{"compound": "Mg₅ZnO₆", "space_group": "P2/m, monoclinic", "system": "-2.4% uniaxial strain along [001]", "method": "DFT-LDA", "calculated smallest valence-to-conduction band gap at the same k-point [eV]": 3.701}
{"compound": "MoSi₂C₃", "space_group": "P3m1, trigonal", "system": "+1.5% biaxial strain in the (0001) plane, other dimensions held", "method": "r²SCAN", "D(E) averaged from about 0.4 eV below to about 0.4 eV above E_F [states/eV per atom]": 0.325}
{"compound": "MnFe₂Ni₉", "space_group": "P4/mmm, tetragonal", "system": "+1.5% biaxial strain in the (001) plane", "method": "MEAM (force field)", "energy relative to the unstrained structure [meV per atom]": 3.950, "average in-plane normal stress (+ tensile, − compressive) [GPa]": 3.664}
{"compound": "FeCoNi", "space_group": "P3m1, trigonal", "system": "-1% uniaxial strain along [0001]", "method": "MACE-MPA-0 (machine-learned potential)", "energy relative to the unstrained structure [meV per atom]": 0.948, "σ_uniaxial (tensile > 0) [GPa]": -2.692}
{"compound": "vacancy-ordered double perovskite Cs₂TeCl₆", "system": "+2% biaxial strain in the (001) plane, other dimensions held", "method": "DFT-LDA", "remark": "doubtful", "hole effective mass (harmonic mean over directions) [m0]": 2.807}
{"compound": "Mn₃Ru₃In₂C₂", "space_group": "P-4m2, tetragonal", "method": "RPBE", "D(E) averaged from about 0.2 eV below to about 0.2 eV above E_F [states/eV per atom]": 0.654, "spin polarization near E_F [%]": -24.91, "maximum site-projected spin moment [μB]": 2.213}
{"compound": "HgZn₄S₅", "space_group": "R3m, rhombohedral", "method": "PET-OMat-S (machine-learned potential)", "volume [Å³ per atom]": 21.4}
{"compound": "Ba3NdCoO6", "space_group": "R-3c", "method": "PBE+U", "formation energy [eV per atom]": -2.79}
{"compound": "HgCdSeTe", "space_group": "Pm, monoclinic", "method": "r2SCANh", "calculated band gap [eV]": 0.49}
{"compound": "GaAl₃O₆", "space_group": "R3, rhombohedral", "system": "+5.4% shear strain between [11-20] and [0001]", "method": "MACE-MPA-0 (machine-learned potential)", "energy relative to the unstrained structure [meV per atom]": 9.559, "σ_shear [GPa]": 6.250}
{"compound": "LaGa₂", "space_group": "P6/mmm, hexagonal", "system": "+1.5% biaxial strain in the (0001) plane", "method": "PET-OMat-S (machine-learned potential)", "energy relative to the unstrained structure [meV per atom]": 4.596, "average in-plane normal stress (+ tensile, − compressive) [GPa]": 1.983}
{"compound": "FePt₂Ni", "space_group": "P4/mmm, tetragonal", "system": "+2% uniaxial strain along [001], other dimensions held", "method": "EAM (force field)", "energy relative to the unstrained structure [meV per atom]": 3.531, "σ_uniaxial (tensile > 0) [GPa]": 4.442}
{"compound": "TiHfCN", "space_group": "R3m, rhombohedral", "system": "+3.6% uniaxial strain along [0001]", "method": "MACE-MPA-0 (machine-learned potential)", "energy relative to the unstrained structure [meV per atom]": 16.95, "σ_uniaxial (tensile > 0) [GPa]": 13.64}
{"compound": "MnPtNi2", "space_group": "Cmmm", "method": "GGA-PBEsol", "remark": "not the ground state", "D(E) averaged from about 0.2 eV below to about 0.2 eV above E_F [states/eV per atom]": 0.906, "average v_F [10⁵ m/s]": 3.231, "spin polarization near E_F [%]": -4.60, "maximum site-projected spin moment [μB]": 3.471}
{"compound": "NaLaTi2O6", "space_group": "I-42m", "system": "-1.5% uniaxial strain along [001]", "method": "GGA-PBE", "energy relative to the unstrained structure [meV per atom]": 2.200, "σ_uniaxial (tensile > 0) [GPa]": -4.123}
{"compound": "MgZnTe₂", "space_group": "P3m1, trigonal", "method": "MACE-MPA-0+D3(BJ) (machine-learned potential)", "lowest zone-center optical phonon frequency (negative if imaginary) [cm-1]": 36.82}
{"compound": "Ir₂ZnB₂", "space_group": "I4/mmm, tetragonal", "system": "-2.4% biaxial strain in the (001) plane", "method": "PET-OMAD-S+D3(BJ) (machine-learned potential)", "lowest zone-center optical phonon frequency (negative if imaginary) [cm-1]": 131.7}
{"compound": "K₄PbTe₃", "space_group": "I4/mcm, tetragonal", "system": "on the lattice of Tl4PbTe3", "method": "GGA-PBEsol", "calculated band gap [eV]": 0.67}
{"compound": "SrPbTi₂O₆", "space_group": "P4mm, tetragonal", "system": "P4mm order with 33% unlike pairs", "method": "GGA-PBEsol", "density [g/cm³]": 6.725, "average nearest-neighbor distance ⟨d_NN⟩ [Å]": 2.048}
{"compound": "Si₆C₅Ge", "space_group": "Cm, monoclinic", "system": "+1% biaxial strain in the (001) plane", "method": "PET-OMAD-S (machine-learned potential)", "volume [Å³ per atom]": 11.9}
{"compound": "LaSb₂FeO₆", "space_group": "R3, rhombohedral", "system": "at 5 GPa", "method": "GGA-PBE", "maximum site-projected spin moment [μB]": 4.088}
{"compound": "RuBi₂FeO₆", "space_group": "R3, rhombohedral", "method": "r²SCAN", "magnetization M [μB/atom]": 0.49}
{"compound": "Hf5C2N3", "space_group": "C2/m", "system": "-1.5% biaxial strain in the (001) plane", "method": "GGA-PBE", "a-axis length [Å]": 10.59, "lattice constant b [Å]": 3.193, "cell length c [Å]": 7.970, "density [g/cm³]": 13.53, "average nearest-neighbor distance ⟨d_NN⟩ [Å]": 2.256, "minimum distance from C to its nearest neighbors [Å]": 2.246}
{"compound": "Cs₂S", "space_group": "P6₃/mmc, hexagonal", "system": "on the lattice of Rb2S", "method": "GGA-PBEsol", "average nearest-neighbor distance ⟨d_NN⟩ [Å]": 3.324, "average distance from the Cs site to the atoms in its nearest-neighbour shell [Å]": 3.568}
{"compound": "Na₆S₅O", "space_group": "P3, trigonal", "method": "PW91", "calculated band gap [eV]": 0.97}
{"compound": "AlBN₂", "system": "two-dimensional structure", "method": "PET-OMat-S (machine-learned potential)", "average two-dimensional elastic modulus E_2D [N/m]": 145.1}
{"compound": "ZrGeSiO6", "space_group": "P2", "system": "at 5 GPa", "method": "rigid-ion Morse (force field)", "volume [Å³ per atom]": 18.1}
{"compound": "Si₃C", "space_group": "P3m1, trigonal", "system": "+2.4% biaxial strain in the (0001) plane, other dimensions held", "method": "r²SCAN", "remark": "doubtful", "energy relative to the unstrained structure [meV per atom]": 13.64}
{"compound": "Ba3ZrTi2O9", "space_group": "Pmm2", "system": "+2.25% shear strain between [100] and [010]", "method": "r²SCAN", "remark": "doubtful: the cell may not be fully relaxed", "hole effective mass (harmonic mean over directions) [m0]": 1.347, "energy relative to the unstrained structure [meV per atom]": 2.388, "σ_shear [GPa]": 2.503}
{"compound": "GeSiN2O", "space_group": "Cc", "system": "+1% biaxial strain in the (001) plane", "method": "HSE06@PBE", "calculated band gap [eV]": 5.26}
{"compound": "SbIn", "space_group": "C2/m, monoclinic", "method": "GGA-PBEsol", "remark": "doubtful", "average v_F [10⁵ m/s]": 11.60}
{"compound": "GeSiC", "space_group": "Imm2, orthorhombic", "method": "DFT-LDA", "D(E) averaged from about 0.2 eV below to about 0.2 eV above E_F [states/eV per atom]": 0.101}